clean Si0.5Ge0.5(100)-p(2×2) surface with buckled dimers, one impact of a neutral 50 eV Ar atom, 75° off-normal incidence, trajectory 1.37 Å from Ge 1.4 Å beneath the top and 1.78 Å from Si 0.9 Å beneath the top, 0 K substrate, depths referenced to the uppermost host atom, positive downward, negative above it
functional: r2SCAN molecular dynamics
remark: one trajectory, not a mean
potential energy change at 0.8 fs: 0.00 eV
potential energy change at 5 fs: 0.03 eV
potential energy change at 9.2 fs: 0.08 eV
potential energy change at 13.4 fs: 0.11 eV
potential energy change at 17.6 fs: 0.08 eV
potential energy change at 21.8 fs: 0.03 eV

amorphous Ga-Zn oxide (Ga:Zn = 2:1), O atom (neighbours Ga at 1.83 Å (which has 4 O), Ga at 1.85 Å (4 O), Zn at 1.96 Å (4 O)), defect-free, quenched sample 8
functional: r2SCAN ΔSCF
remark: not checked against measurements; a learned potential made the glass
O 1s core-level binding energy shift relative to the O average in the defect-free film: 0.13 eV

vacancy-compensated Sc-doped Hf0.75Zr0.25O2 (monoclinic, P21/c) with 12.5% Sc on cation sites and 3.12% vacancies on O sites, zero stress, one Hf21Zr7Sc4O62 special quasirandom structure (SQS)
functional: r2SCAN+rVV10
direction-averaged clamped-strain static permittivity: 17.3
lowest eigenvalue of the clamped static dielectric tensor: 14.8
intermediate principal value of the clamped static dielectric tensor: 18.1
largest principal static dielectric constant at fixed strain: 18.9

hexagonal La2O3 in P-3m1, Ni dopant on a La site (NiLa), M_tot = 1 μ_B at q = -2, M_tot = 0 μ_B at q = -3
functional: DD-r2SCAN
remark: it has rearranged away from the named sites; a lower electronic state was found
total mass-weighted distortion ΔQ (-2/-3): 5.23 amu^½ Å
largest shift in atomic position between the relaxed -2 and -3 charge states: 0.50 Å

Mo in Im-3m, substitutional-interstitial W-N pair (W on the Mo site), 108-site supercell, pair separation 3.93 Å, 1 common host neighbor, N coordinated by 6 Mo
functional: r²SCAN
shortest nitrogen-molybdenum distance: 1.94 Å

Zn interstitial near the amorphous HfO2/amorphous InGaZn4O7 interface, 1.0 Å into the amorphous InGaZn4O7 from interface 2, bonded to 4 O at charge +2, Fermi level at the VBM of amorphous InGaZn4O7, against hcp Zn
functional: HISS
remark: one site in one model; includes a wider rearrangement of the stack; the defect moves or rebonds away from this site; not converged with the cell's size; a hybrid's energy for a metal is a doubtful reference; not checked against measurements
formation energy for a defect charge of +2: -7.35 eV

a-InGaZnO (In:Ga:Zn = 3:2:1), In atom (bonded to 5 O at 2.10 to 2.17 Å), quenched, defect-free, sample ID 4
functional: HSE06 on r2SCAN geometries
remark: such values missed their lab check, which had only other elements; a learned potential made the glass
¹¹⁵In NQCC (C_Q): 264 MHz

a-Ga2O3, O atom (bonded to 3 Ga; 3.64 Å from the defect) at an O vacancy holding one H (charge +1; as H on metal; the missing O was bonded to 3 Ga; nearest metals Ga at 1.9 Å, Ga at 2.2 Å, Ga at 2.6 Å, Ga at 2.7 Å and Ga at 2.9 Å)
functional: r²SCAN
remark: such values missed their lab check; a learned potential made the glass
C_Q(¹⁷O): 4.81 MHz
EFG asymmetry parameter η: 0.53